Formula & System & Functional & Remark & Marcus barrier height for hole trapping at the defect with charge -2 [eV] \\
\hline
monoclinic hafnium(IV) oxide & complex formed by the H interstitial and the H interstitial, net spin 1 μB at charge -1 and 0 μB at charge -2, in a metastable form at charge -1 & DFT (r2SCAN) & one charge is never the lowest (negative U); it has rearranged away from the named sites; the pair isn't bound at some charges; other motions may carry the capture; the carrier moves to other atoms on the way, and a lower barrier may exist; the host also self-traps holes; such barriers missed their lab check, and real ones can be far lower & 0.04 \\